First-principles data

According to r2SCAN ΔSCF on r2SCAN+rVV10 geometries, a surface Zr atom (bonded to 6 O, and to Cl of the adsorbate; 1.1 Å below the adsorbate-free surface's top heavy atom; one of 2 alike) beside intact adsorbed SiHCl3 on clean monoclinic ZrO2(-111) slab (coverage 0.75 per nm²) (remark: its lab check passed, but had no case like this; its calibration, in a metal, may not carry over; at best metastable, as a reacted form is lower; less sure for a transition metal in a compound) has a Zr 3d5/2 core ionization energy (relative to the vacuum level of the surface with no adsorbate, calibrated using one experimental peak) of 186.84 eV.